freestanding (111)-oriented HfO2 thin film 8 cation layers thick, cut from the ferroelectric orthorhombic Pca2_1 phase, polar axis along c, 4 O per surface replaced by 2 F each, per 45 Å² cell by one-shot HSE06 on r2SCAN+rVV10 orbitals and geometries (remark: not checked against measurements; the k-mesh can miss a band edge) => ionisation energy (polarization's positive face) 7.40 eV, ionisation energy (polarization's negative face) 9.76 eV, electron affinity (polarization's positive face) 3.49 eV, electron affinity (polarization's negative face) 5.85 eV, theoretical band gap (counting any surface states) 3.91 eV
unsupported (010) nanosheet comprising 6 cationic layers of m-ZrO2 (P21/c), F substituted for O at 2 F per O, 1 O replaced per 27 Å² on each face by r2SCAN+rVV10 (remark: not checked against measurements; the k-mesh can miss a band edge) => ionisation energy (mean of both faces) 8.34 eV, electron affinity (mean of both faces) 3.95 eV, theoretical band gap (counting any surface states) 4.39 eV
unsupported (111) nanosheet comprising 5 cationic layers of m-Hf0.5Zr0.5O2 (P21/c), Hf/Zr alternating plane by plane, 1×2 in-plane cell, unpassivated by one-shot HSE06 on r2SCAN+rVV10 orbitals and geometries (remark: this method missed its lab check; the k-mesh can miss a band edge) => ionisation energy (from the bulk band edge, mean of both faces) 8.00 eV
free-standing (0001) film of 2 cation layers cut from hexagonal (P-3m1) La2O3, indexed with a = 3.9 Å, b = 3.9 Å, c = 6.1 Å, no adsorbates by HSE06 on r2SCAN+rVV10 geometries (remark: not checked against measurements; the k-mesh can miss a band edge) => ionisation energy (mean of both faces) 6.46 eV, electron affinity (mean of both faces) 1.35 eV, theoretical band gap (counting any surface states) 5.11 eV
free-standing α-Al2O3(0001) slab (corundum, R-3c) with 8 cation layers, 1 O removed from each face of the 20 Å² slab cell with 2 F added for each one, indexed using cell edges of 4.8, 4.8 and 13.0 Å by r2SCAN+rVV10 (remark: the same calculation in HSE06 missed its lab check; the k-mesh can miss a band edge) => ionisation energy (from the bulk band edge, mean of both faces) 10.57 eV
a free-standing (0001) film of 6 cation layers cut from layered hexagonal (P63/mmc) AlN, indexed on a 3.3 × 3.3 × 4.1 Å cell, bare by one-shot HSE06 on r2SCAN+rVV10 orbitals and geometries (remark: this method missed its lab check; the k-mesh can miss a band edge) => ionisation energy (from the bulk band edge, mean of both faces) 5.58 eV
a free-standing (-201) film of 6 cation layers cut from β (C2/m) Ga2O3, indexed on a 12.2 × 3.0 × 5.8 Å cell, 2×1 cell, with 2 × (O replaced by 2 F) on each face per 45 Å² cell by one-shot HSE06 on r2SCAN+rVV10 orbitals and geometries (remark: not checked against measurements; the k-mesh can miss a band edge) => ionisation energy (mean of both faces) 9.38 eV, electron affinity (mean of both faces) 4.98 eV, theoretical band gap (counting any surface states) 4.41 eV
a free-standing (001) film of 6 cation layers cut from polar orthorhombic (Pca21) HfO2, polar axis c, 1×2 cell, with 2 × (OH⁻ added on the positive face and H⁺ added on the negative face), doped with 2 Sm for Hf and 1 O vacancy per 52 Å² cell, dopants in the outermost cation layer at the polarization's negative face by one-shot HSE06 on r2SCAN+rVV10 orbitals and geometries (remark: not checked against measurements; sensitive to the arrangement of H; the k-mesh can miss a band edge; 4f levels left out) => ionisation energy (polarization's positive face) 7.45 eV, ionisation energy (polarization's negative face) 6.11 eV, electron affinity (polarization's positive face) 2.30 eV, electron affinity (polarization's negative face) 0.96 eV, theoretical band gap (counting any surface states) 5.15 eV
unsupported (-111) nanosheet comprising 6 cationic layers of m-HfO2 (P21/c), clean surfaces, 1 Ca substituting for Hf and 1 O vacancy per 44 Å² cell, dopants in the central layers by r2SCAN+rVV10 (remark: not checked against measurements; the k-mesh can miss a band edge) => ionisation energy (face with the higher vacuum level) 6.85 eV, ionisation energy (face with the lower vacuum level) 6.69 eV, electron affinity (face with the higher vacuum level) 3.38 eV, electron affinity (face with the lower vacuum level) 3.22 eV, theoretical band gap (counting any surface states) 3.47 eV
free-standing (110) film of 16 cation layers cut from zinc blende (F-43m) GaN, indexed with a = 4.5 Å, b = 4.5 Å, c = 4.5 Å, no adsorbates by r2SCAN+rVV10 (remark: the same calculation in HSE06 missed its lab check; the k-mesh can miss a band edge) => ionisation energy (from the bulk band edge, mean of both faces) 6.14 eV